Computed values

Compound & Case & Functional & Remark & Result \\
\hline
gas-phase reaction Mo(cyclo[CH2CHCHCHCHCHCH])(CO)2 + SiH(OSiH3)3 → MoH(cyclo[CH2CHCHCHCHCHCH])(Si(OSiH3)3)(CO)2 & second reactant: a molecular model of a hydride; surface modeled: silica & ωB97M-V//ωB97X-D3(BJ) & not checked against measurements; the bond is only partly broken in the product & 298 K reaction enthalpy -127.1 kJ/mol; Δ$_{r}$G(100 °C, 1 bar) -48.2 kJ/mol; Δ$_{r}$G(200 °C, 1 bar) -27.0 kJ/mol; Δ$_{r}$G(300 °C, 1 bar) -6.0 kJ/mol; Δ$_{r}$G(400 °C, 1 bar) 14.9 kJ/mol \\
isolated neutral Al–Cu diatomic system & lowest-energy state found, with respect to the isolated atoms & scalar-relativistic PBE0 & not checked against measurements & interaction energy at a separation of 0.5 Å 741.1 eV; interaction energy at a separation of 0.6 Å 428.1 eV; interaction energy at a separation of 0.7 Å 257.4 eV; interaction energy at a separation of 0.8 Å 151.4 eV; interaction energy at a separation of 0.9 Å 89.49 eV; interaction energy at a separation of 1 Å 54.33 eV \\